DFT results

oxygen-vacancy–chlorine complex near the amorphous SiO2/amorphous InGaZnO4 interface (model no. 2), z = 3.2 Å into amorphous InGaZnO4, with z = 0 at interface 1 | DFT-r2SCAN (remark: one site in one model; shallow levels aren't counted) | stable charge state q for any EF in the a-InGaZnO4 gap 1 e
O vacancy near the amorphous Al2O3/amorphous InGaZnO4 interface, layer: amorphous Al2O3, distance from interface 1: 1.2 Å, bonded atoms: 2 Al + 1 Ga | HISS (remark: one site in one model; shallow levels aren't counted; includes a wider rearrangement of the stack; a lower structure may be missing) | stable charge state q for any EF in the a-InGaZnO4 gap 2 e